Simulation summary

Compound	Symmetry	Case	Functional	Remark	Result
a-InGaZnO₄ model prepared by cooling at 3 K/ps	-	In atom (neighbours O at 2.10, 2.11, 2.17, 2.17 and 2.35 Å; H at 2.17 Å; nearest metal Zn at 3.08 Å; 2.17 Å from the defect) at an O vacancy holding one H (charge 0; as H on metal; the missing O was bonded to 2 In, 1 Ga and 1 Zn; nearest metals Zn at 1.9 Å, Ga at 1.9 Å, In at 2.0 Å, In at 2.4 Å and Zn at 3.2 Å)	HSE06 on r2SCAN geometries	a learned potential made the glass; it may ionize in a larger cell; this form is never the stable one in HSE06	s-channel spin population in the atom's projector augmented-wave sphere 0.003 electrons; p-electron spin moment of the atom within its PAW sphere 0.005 electrons; local d spin magnetization in the PAW sphere 0.004 electrons
isolated neutral F–Tl atom pair	-	lowest electronic state found, relative to the separated-atom limit	scalar-relativistic ωB97M-V	not checked against measurements; lacks spin-orbit coupling, which matters here	potential energy of interaction with the atoms 1.5 Å apart 2.737 eV; potential energy of interaction with the atoms 1.6 Å apart -0.777 eV; potential energy of interaction with the atoms 1.8 Å apart -4.136 eV
gaseous InF3(PMe3)	-	name: trifluoro(trimethylphosphine)indium	PBE0-D3(BJ)//ωB97X-D3(BJ)	not checked against measurements	IP_vert 10.31 eV; adiabatic IE to a weakly bound cationic complex of fragments 8.88 eV; electron affinity (adiabatic) 1.00 eV; vertical detachment energy of the anion 2.49 eV
4H-CSi	P6₃mc, #186	nearest-neighbor N_C–V_Si pair, minimum-energy configuration at every charge state	HSE06 hybrid DFT	not checked against measurements	lowest of the three principal elastic dipole components, charge -1, Fermi level pinned to the VBM (positive = lattice dilation) -3.7 eV; middle principal elastic dipole moment at charge -1, Fermi level at VBM (sign convention: positive expands the crystal) -1.2 eV; largest elastic dipole eigenvalue at charge -1, Fermi energy at the valence-band maximum (positive if the lattice expands) 5.6 eV
CoSi	P2₁3, #198	free-standing 0.55 nm diameter [110] nanowire, 14 atoms/cell, cell formula Co₇Si₇, 300 K, I ∥ wire axis	r2SCAN meta-GGA	not checked against measurements; partly reconstructed from the ideal cut; magnetic here, unlike the bulk, perhaps spuriously; gapped, so only thermal carriers conduct and the value is very unsure	G_ball 0.0776 G₀; ballistic Landauer conductance per cross-sectional area G/A 0.0253 ×10¹⁵ S/m²; (G_bal/A)/(G_bal/A)_bulk 0.384; σ/σ_bulk in the constant relaxation time approximation with τ = τ_bulk 0.416
wz-Ga₀.₇₅Sc₀.₂₅N with a cation-site B concentration of 8.33%	-	0 GPa, Ga₃₂Sc₁₂B₄N₄₈ quasirandom supercell, single configuration, one polar domain	DFT (PBEsol)	not checked against measurements	piezoelectric coefficient e33 1.55 C/m²; piezoelectric coefficient e31 -0.39 C/m²; piezoelectric coefficient e15 -0.25 C/m²; e31,eff of a substrate-clamped thin film -1.06 C/m²
interstitial H in amorphous In-Ga-Zn oxide (In:Ga:Zn = 2:1:2)	-	mean over 6 sites with 2 In + 1 Zn around the hydroxyl's O, Fermi level at the conduction band minimum, against ½H2	HSE06 hybrid DFT	a learned potential made the glass; not checked against measurements	E_form, charge state +1 -1.05 eV
isolated neutral Zn–Pd atom pair	-	lowest electronic state found, relative to the separated-atom limit	scalar-relativistic Hartree-Fock	not checked against measurements	potential energy of interaction with the atoms 2.2 Å apart 0.030 eV